With r2SCAN+rVV10 and r2SCAN, we obtain for TlHgCl3 (Pnma) an e⁻ polaron eff. mass of 3.2 m_0.